Within r2SCAN+rVV10, CsI12Rb3Sn4 in No. 204 is found to have a heat of formation of -1.01 eV atom⁻¹.

Within r2SCAN+rVV10, Cs2WO4 in Cmcm is found to have an average volume per atom of 24.3 Å3/atom.

Within DFT (r2SCAN), LaNb3O6 in P63/mcm is found to have a mass density of 6.26 g/cc, a formation energy with respect to competing phases of -48 meV atom⁻¹ and an E_coh per atom of 7.02 eV atom⁻¹.

Within DFT (r2SCAN), the (331) surface of luzonite-type As4Ga3In (remark: may be polar) is found to have a γ_surf of 0.82 J/m^2.